r2SCAN gives 211 MAX phase Ti2AlC a mean net atomic charge of Ti from Bader analysis of 1.45 e, a mean net atomic charge of Al from Bader analysis of -0.83 e and a mean net atomic charge of C from Bader analysis of -2.07 e.
r2SCAN gives AgCrHfS4 (P2/m) a mean net atomic charge of Ag from Bader analysis of 0.56 e, a mean net atomic charge of Cr from Bader analysis of 1.40 e, a mean net atomic charge of Hf from Bader analysis of 2.24 e and a mean net atomic charge of S from Bader analysis of -1.05 e.
r2SCAN+rVV10 predicts that La8GaBi5 (I-4) has a mean net atomic charge of La from Bader analysis of 1.28 e, a mean net atomic charge of Ga from Bader analysis of -1.91 e and a mean net atomic charge of Bi from Bader analysis of -1.66 e.
r2SCAN gives AgPd2F6 (C2/m) a mean net atomic charge of Ag from Bader analysis of 1.20 e, a mean net atomic charge of Pd from Bader analysis of 1.20 e and a mean net atomic charge of F from Bader analysis of -0.60 e.
r2SCAN gives RbPrHP3O10 (P-1) a mean net atomic charge of Rb from Bader analysis of 0.91 e, a mean net atomic charge of Pr from Bader analysis of 2.39 e, a mean net atomic charge of H from Bader analysis of 0.68 e, a mean net atomic charge of P from Bader analysis of 3.87 e and a mean net atomic charge of O from Bader analysis of -1.56 e.
r2SCAN predicts that Sr2Au7In2 (C2/m) has a mean net atomic charge of Sr from Bader analysis of 1.45 e, a mean net atomic charge of Au from Bader analysis of -0.57 e and a mean net atomic charge of In from Bader analysis of 0.56 e.
r2SCAN+rVV10 predicts that C36H12F4N4 (P-1) has a mean net atomic charge of C from Bader analysis of 0.18 e, a mean net atomic charge of H from Bader analysis of 0.09 e, a mean net atomic charge of N from Bader analysis of -1.21 e and a mean net atomic charge of F from Bader analysis of -0.67 e.
r2SCAN predicts that Mg2Ni6N (Fm-3m) has a mean net atomic charge of Mg from Bader analysis of 1.59 e, a mean net atomic charge of Ni from Bader analysis of -0.33 e and a mean net atomic charge of N from Bader analysis of -1.21 e.
r2SCAN+rVV10 gives RbK2Au3Sb2 (R-3m) a mean net atomic charge of Rb from Bader analysis of 0.77 e, a mean net atomic charge of K from Bader analysis of 0.77 e, a mean net atomic charge of Au from Bader analysis of -0.51 e and a mean net atomic charge of Sb from Bader analysis of -0.39 e.
r2SCAN predicts that LiPd2Pb (Fm-3m) has a mean net atomic charge of Li from Bader analysis of 0.86 e, a mean net atomic charge of Pd from Bader analysis of -0.57 e and a mean net atomic charge of Pb from Bader analysis of 0.27 e.
r2SCAN+rVV10 predicts that NbOBr2Cl (C2) has a mean net atomic charge of Nb from Bader analysis of 2.48 e, a mean net atomic charge of O from Bader analysis of -1.07 e, a mean net atomic charge of Br from Bader analysis of -0.46 e and a mean net atomic charge of Cl from Bader analysis of -0.49 e.
r2SCAN+rVV10 predicts that CsK3U2Te6 (C2/m) has a mean net atomic charge of Cs from Bader analysis of 0.73 e, a mean net atomic charge of K from Bader analysis of 0.80 e, a mean net atomic charge of U from Bader analysis of 1.79 e and a mean net atomic charge of Te from Bader analysis of -1.12 e.